DFT results

Compound & Space group & System & Theory & Remark & Ionization potential (IP) [eV] \\
\hline
Ti$_2$N$_2$O & Cmc2$_1$ & (110)-oriented surface, film thickness 20.8 Å & HSE & doubtful: the cells may differ in a second way, such as a distortion that only some of them made, so their differences needn't come from the stated change & 4.44 \\
LiYNCl & R3m & (11-20)-oriented surface, film thickness 3.5 Å & GGA-PBE & - & 3.65 \\
Mo2SSe3 & C2/m & sheet, 1 layer & PBE0@PBE & doubtful & 6.12 \\
Sn$_3$Se$_2$Te & Immm & (100)-oriented surface, film thickness 8.7 Å & HSE & - & 4.70 \\